Compound; Case; Method; Remark; Result
Mo(cyclo[CCHCHCHCH])Cp adsorbed on Mo(111); -; optB88-vdW//rev-vdW-DF2; the same calculation in rev-vdW-DF2 missed its lab check; formation energy relative to Mo(s), CH4(g) and H2(g) 8.06 eV
SiHSiH adsorbed on Rh(111); -; RPBE//rev-vdW-DF2; "the same calculation in rev-vdW-DF2 missed its lab check; some starts fell apart, so it may be short-lived"; reaction energy of formation from gaseous SiH4 and gaseous H2 -2.35 eV
Ge vacancy near the interface of pseudomorphic Si0.75Ge0.25 on Si(001); 7.6 Å into the Si0.75Ge0.25 from interface 1, at a site bonded to 2 Ge + 2 Si, Fermi level at the VBM of Si0.75Ge0.25, against Ge; HSE06; "one site in one model; a nearby site is lower; a lower state of another sort isn't counted; not checked against measurements"; formation energy of the defect with charge q = -2 4.58 eV
SiFI2 adsorbed on Si-terminated IrSi(011) (axes b < a < c); -; r2SCAN+rVV10//rev-vdW-DF2; "the same calculation in rev-vdW-DF2 missed its lab check; some starts fell apart, so it may be short-lived"; formation energy relative to HF(g), SiH4(g), HI(g) and H2(g) -4.81 eV
an interstitial H2 molecule in amorphous In-Ga-Zn oxide (In:Ga:Zn = 10:1:1); mean over sites beside voids, Fermi level at the conduction band minimum, against H2 gas; HSE06; "a learned potential made the glass; not checked against measurements"; defect formation energy (DFE) for q = 0, H2 in molecular form 0.28 eV
O interstitial in amorphous In-Ga-Zn-O (In:Ga:Zn = 5:1:6); at a site where it rests at charge 0 as a peroxide ion, with O bonded to Zn at 2.00 Å, In at 2.18 Å, and O bonded to Zn at 2.05 Å, In at 2.20 Å, In at 2.34 Å, Fermi level at the conduction band minimum, against ½O2; HSE06; "a learned potential made the glass; not checked against measurements, and a related check on crystals missed; one site in one model; includes a lasting rearrangement of the glass"; formation energy at charge -2 -0.72 eV
nitrogen substituting for oxygen in amorphous indium gallium zinc oxide (In:Ga:Zn = 3:2:1); at an O site originally bonded to Ga at 1.88 Å, Zn at 2.15 Å, In at 2.17 Å, Ga at 2.25 Å, Fermi level at the conduction band minimum, against ½N2 and ½O2; HSE06; "a learned potential made the glass; not checked against measurements, and a related check on crystals missed; one site in one model"; "formation energy at charge +1 5.75 eV; formation energy at charge -1 3.35 eV"
interstitial O in amorphous In-Ga oxide (In:Ga = 1:2); at a site where it rests at charge 0 as a peroxide ion, with O bonded to Ga at 1.95 Å, In at 2.25 Å, and O bonded to Ga at 1.97 Å, In at 2.30 Å, Fermi level at the conduction band minimum, against ½O2; DD-PBE0; "a learned potential made the glass; not checked against measurements, and a related check on crystals missed; one site in one model; includes a lasting rearrangement of the glass"; formation energy at charge -2 -2.32 eV
CH3CC on a ScSi(010) surface terminated by both Sc and Si atoms (indexed with c < a < b); -; RPBE//rev-vdW-DF2; the same calculation in rev-vdW-DF2 missed its lab check; reaction energy of formation from gaseous CH4 and gaseous H2 4.23 eV
interstitial O in amorphous InGaZnO4 of low density (5.24 g/cm³); at a site where it rests at charge 0 as a peroxide ion, with O bonded to Ga at 1.86 Å, In at 2.18 Å, and O bonded to Zn at 2.02 Å, In at 2.18 Å, Fermi level at the conduction band minimum, against ½O2; DD-PBE0; "a learned potential made the glass; not checked against measurements, and a related check on crystals missed; a single hole may be bound too weakly; one site in one model"; formation energy at charge -1 -0.21 eV
Ru(acac)(CO)2 adsorbed on Al-terminated RuAl(100); acac: acetylacetonate; optB88-vdW//rev-vdW-DF2; the same calculation in rev-vdW-DF2 missed its lab check; formation energy referenced to solid Ru and gas-phase CH4, H2O and H2 4.91 eV
SiH2N(C(CH3)(NCH3))(CH3) adsorbed on Si-terminated NiSi2(111); -; optB88-vdW//rev-vdW-DF2; the same calculation in rev-vdW-DF2 missed its lab check; formation energy relative to CH4(g), NH3(g), SiH4(g) and H2(g) 2.52 eV
atomic Si adsorbate/Ir(211) system; -; optB88-vdW//rev-vdW-DF2; the same calculation in rev-vdW-DF2 missed its lab check; reaction energy of formation from gaseous SiH4 and gaseous H2 -2.25 eV
fluorine substituting for oxygen in amorphous indium gallium zinc oxide (In:Ga:Zn = 4:1:1); Fermi level at E_c, reference states 1/2 F2 and 1/2 O2, first shell of the O site before defect formation: Ga 1.98 Å, Zn 2.05 Å, In 2.11 Å, In 2.21 Å; r2SCAN; "a learned potential made the glass; not checked against measurements; one site in one model; may include the glass's own relaxation"; formation energy at charge +1 -1.26 eV
Al(CH3CH(CH2)CH3)Cp adsorbed on Al/Ni-terminated NiAl(110); -; rev-vdW-DF2; this method missed its lab check; formation energy relative to Al(s), CH4(g) and H2(g) 7.00 eV
adsorbed CH3NCH on Cu(111); -; r2SCAN+rVV10//rev-vdW-DF2; the same calculation in rev-vdW-DF2 missed its lab check; ΔE_f (vs. CH4(g), NH3(g), H2(g)) 3.03 eV
Pt(acac) adsorbed on Pt(111); acac: acetylacetonate; optB88-vdW//rev-vdW-DF2; the same calculation in rev-vdW-DF2 missed its lab check; formation energy referenced to solid Pt and gas-phase CH4, H2O and H2 5.14 eV
Co/Si-terminated CoSi(100) with adsorbed SiClF; -; r2SCAN+rVV10//rev-vdW-DF2; "the same calculation in rev-vdW-DF2 missed its lab check; the slab's lower magnetic state isn't used"; formation energy relative to HF(g), SiH4(g), HCl(g) and H2(g) -3.12 eV
Al(C2H5)3F surface species on an Al3Ti(110) slab with aluminum termination; -; r2SCAN+rVV10//rev-vdW-DF2; the same calculation in rev-vdW-DF2 missed its lab check; formation energy referenced to solid Al and gas-phase CH4, HF and H2 1.85 eV
peroxide O-O bond arising from self-trapping of holes (net charge +2) in the amorphous In2O3 network; on atoms within a few Å of an O site at the top of the valence band, originally bonded to In at 2.14 Å, In at 2.21 Å, In at 2.31 Å, In at 2.31 Å, Fermi level at the conduction band minimum, against the perfect film; r2SCAN; "a learned potential made the glass; not checked against measurements, and a related check on crystals missed; one site in one model; the holes would rather be in the valence band"; formation energy at charge +2 1.91 eV
adsorbed CCHCCHC on Ru(10-11); -; r2SCAN+rVV10//rev-vdW-DF2; the same calculation in rev-vdW-DF2 missed its lab check; reaction energy of formation from gaseous CH4 and gaseous H2 5.09 eV
SiH2SiH2 surface species on a CoSi2(111) slab with silicon termination; -; rev-vdW-DF2; "this method missed its lab check; a bond is so stretched that an adsorbate may be little more than its pieces; some starts fell apart, so it may be short-lived"; reaction energy of formation from gaseous SiH4 and gaseous H2 -1.50 eV
fluorine substituting for oxygen in amorphous indium gallium zinc oxide (In:Ga:Zn = 1:3:6); relative to half a molecule each of F2 and O2, electron chemical potential at the CBM, O site with original nearest neighbours Ga at 1.87, 1.95 Å and Zn at 1.99, 2.33 Å; HSE06 (relaxed in HSE06); "a learned potential made the glass; not checked against measurements; one site in one model"; "formation energy at charge +1 -0.23 eV; formation energy at charge -1 0.58 eV"
oxygen vacancy near the Al2O3/GaN(0001) interface; GaN(000-1)/a-Al2O3, N face, interface 2, 3.2 Å into a-Al2O3, site coordinated by 3 Al, Fermi energy at the GaN valence-band edge, vs. O2 molecules; r2SCAN; "one site in one model; includes a wider rearrangement of the stack; not converged with the cell's size; a lower structure may be missing; not checked against measurements"; formation energy of the defect with charge q = +2 2.08 eV
adsorbed SiBrN(CH3)2 on Si-terminated tetragonal MoSi2(112); -; rev-vdW-DF2; this method missed its lab check; ΔE_form against gas-phase CH4, NH3, SiH4, HBr and H2 -0.59 eV
fluorine substituting for oxygen in amorphous indium gallium zinc oxide (In:Ga:Zn = 2:1:2); O site, original bond lengths 1.90 Å (Ga), 2.04 Å (In), 2.11 Å (In), Fermi energy at the CBM, relative to ½F2 and ½O2; DD-PBE0; "a learned potential made the glass; not checked against measurements; one site in one model"; "formation energy at charge +1 -0.91 eV; formation energy at charge -1 -0.06 eV"
Al/Co-terminated CoAl(110) with adsorbed CH3N(CH)CCH2; -; RPBE//rev-vdW-DF2; the same calculation in rev-vdW-DF2 missed its lab check; ΔE_f (vs. CH4(g), NH3(g), H2(g)) 5.95 eV
F on O's site in amorphous Ga-Zn oxide (Ga:Zn = 1:2); at an O site originally bonded to Zn at 1.90 Å, Zn at 1.92 Å, Zn at 1.95 Å, Zn at 2.04 Å, Fermi level at the conduction band minimum, against ½F2 and ½O2; DD-PBE0; "a learned potential made the glass; not checked against measurements; one site in one model; the ion has left its site, so it's more like an interstitial near a neutral vacancy"; formation energy at charge -1 -0.45 eV
interstitial F in amorphous In-Ga-Zn oxide (In:Ga:Zn = 4:2:3); at a site where it rests at charge -1 as a fluoride ion, with F bonded to In at 2.25 Å, In at 2.31 Å, In at 2.46 Å, Fermi level at the conduction band minimum, against ½F2; HSE06 (relaxed in HSE06); "a learned potential made the glass; not checked against measurements; one site in one model"; formation energy at charge -1 -3.17 eV
interstitial O near the interface of amorphous HfO2 on amorphous InGaZnO4; 1.8 Å into the amorphous HfO2 from interface 1, bonded to 3 Hf at charge +2, bonded to 1 Ga + 2 Hf + 1 In at charge -2, Fermi level at the VBM of amorphous InGaZnO4, against O2 molecules; HISS; "one site in one model; the defect moves or rebonds away from this site; not converged with the cell's size; not checked against measurements"; formation energy of the defect with charge q = +2 -3.76 eV
interstitial O near the interfaces of the Si(001)/SiO2/HfO2 stack; 3.5 Å into the Si from interface 1, the upper (001) face of Si against SiO2, bonded to 2 Si at charge 0, Fermi level at the VBM of Si, against O2 molecules; HISS; "one site in one model; not converged with the cell's size; not checked against measurements"; formation energy of the defect with charge q = 0 -3.25 eV
one absorbed water molecule (undissociated or split into a hydroxyl pair) in an amorphous oxide with cation ratio In:Ga:Zn = 3:1:2; at a site beside a void where it rests at charge 0 as two hydroxyls, with O bonded to Zn at 1.90 Å, Zn at 1.96 Å, and O bonded to Zn at 1.93 Å, Zn at 2.04 Å, Zn at 2.13 Å, Fermi level at the conduction band minimum, against water vapour; HSE06; "a learned potential made the glass; not checked against measurements, and a related check on crystals missed; without dispersion; one site in one model; includes a lasting rearrangement of the glass"; formation energy at charge 0 -1.69 eV